Formula  Case  Functional  Remark  Theoretical doping-induced change in the separation of the host-like conduction and valence band edges [eV]
crystalline germanium (Fd-3m) with 6.8×10²⁰ cm⁻³ of bismuth impurities occupying 1.56% of the lattice sites  regularly spaced neutral dopants, constrained to the pristine r2SCAN cell, no SO coupling, CBM assigned to the L point  LAK on r2SCAN geometries  the same calculation in HSE06 missed its lab check  -0.050